Calculated properties

When Hf substituting for V in A15 V3Pt (space group Pm-3n) (16.7% Hf) is calculated with PBEsol+DMFT, the largest lasting magnetic moment of any d shell in the paramagnetic regime is 0.375 μB and the largest instantaneous d-shell moment m<sub>inst</sub> is 1.953 μB.